Within r2SCAN, the 90° basal-plane Shockley partial in silicon carbide (P6<sub>3</sub>mc, No. 186) (4H polytype, Burgers vector 1/3⟨1-100⟩, line along ⟨11-20⟩, glide plane (0001), core structure: glide set, with the double-period reconstruction, dipole array with cores 19 Å apart) (remark: not checked against measurements) is found to have a shortest Si–C bond at the C dislocation core of 1.82 Å, a d<sub>max</sub>(Si–C) at the C core of 2.00 Å, a length of the shortest carbon-carbon bond at the C core of 1.68 Å and a longest C–C bond length in the C dislocation core of 1.69 Å.